ScGaN₂ [#12], (010) surface, film thickness 7.7 Å | LDA (remark: doubtful: the cell's symmetry or starting geometry may have kept it from a lower structure) | VBM depth below vacuum: 4.4 eV
Cu2ZnGeSe3Te [Amm2] | GGA-PBEsol | E_form: -0.3 eV atom⁻¹
VCr [#74], (110) surface, film thickness 3.5 Å | r²SCAN (remark: doubtful) | DOS within ~0.2 eV of EF: 1.095 states/eV per atom
ScIrBi [F-43m], neutral Ar interstitial, 24-atom cell | r²SCAN | largest atomic shift in the host crystal: 0.158 Å
Sr₃Al₂Sn₄ [#12], In_Al, 1 out of 6 | MS1 | substitutional energy: -0.1 eV
PdTeI [#131] | HSE | DOS within ~0.4 eV of EF: 0.265 states/eV per atom
Ca₂AlGeAs [#11], (010) surface, film thickness 4.2 Å | GGA-PBEsol | specific surface energy: 0.9 J m⁻²
RaMn2O3 [C2/m], neutral F interstitial, 36-atom cell, from the pure elements | GGA-PBEsol | ΔEf: -2.8 eV
Ta2Nb5 [R-3m], (0001) surface, 6.6 Å film | vdW-DF3-opt2 | specific surface energy: 3.0 J m⁻²
Mg₄FeRh₅ [#123], (101) surface, film thickness 12.0 Å | r²SCAN | DOS within ~0.2 eV of EF: 0.468 states/eV per atom | highest spin magnetic moment among all atomic sites: 3.472 μ_B
Sc₂C₃N₆ [#12], Oᵢ×, 33-site supercell | GW (G0W0 from PBE) | computed widest DOS gap near the Fermi level EF: 3.543 eV | computed gap between the highest occupied and lowest unoccupied levels: 3.543 eV
Ru2Cu7PtAl4 [Amm2] | r²SCAN | cell volume per atom: 13 Å^3/atom